Computed values

At the r²SCAN+rVV10 level, trigonal Zn₂BeSe₃ [P3₁] shows a total magnetic moment per atom of 0.00 μB/atom.
At the r²SCAN+rVV10 level, Zn4As2Se [R3m] shows a total magnetic moment per atom of 0.00 μB/atom.
At the r²SCAN+U level, PtAu2CrO6 [P2/m] shows a total magnetic moment per atom of 0.00 μB/atom.
According to r²SCAN+rVV10, tetragonal Al₂GeTe [I4̄2d] has a total magnetic moment per atom of 0.00 μB/atom.
At the r2SCAN level, orthorhombic NaMn₃CrSe₅ [Ama2] shows a total magnetic moment per atom of 0.00 μB/atom.
At the r2SCAN level, MgGe2As2 [I41/amd] shows a total magnetic moment per atom of 0.00 μB/atom.
According to r²SCAN+rVV10, CuNiGa2S4 [Pc] has a total magnetic moment per atom of 0.00 μB/atom.
According to LAK, orthorhombic ZnAl₆SiP₈ [Imm2] has a total magnetic moment per atom of 0.00 μB/atom.
At the r2SCAN level, rhombohedral NaTlBr₂F₂ [R3̄m] shows a total magnetic moment per atom of 0.00 μB/atom.
According to r2SCAN, orthorhombic YNiHfN₃ [Pnma] has a total magnetic moment per atom of 0.00 μB/atom.
At the r2SCAN level, rhombohedral V₇Mn₈Si [R3m] shows a total magnetic moment per atom of 0.01 μB/atom.
At the r2SCAN level, MnSb2 [Pa-3] shows a total magnetic moment per atom of 1.02 μB/atom.
According to r2SCAN, orthorhombic CsBI₄ [Pnma] has a total magnetic moment per atom of 0.00 μB/atom.
At the r2SCAN level, tetragonal Co₁₂Pd₄N₃ [P4/mmm] shows a total magnetic moment per atom of 1.21 μB/atom.
According to r2SCAN, orthorhombic YNbO₃ [Pca2₁] has a total magnetic moment per atom of 0.00 μB/atom.
According to r2SCAN, hexagonal W₃SiN₆ [P6̄2m] has a total magnetic moment per atom of 0.00 μB/atom.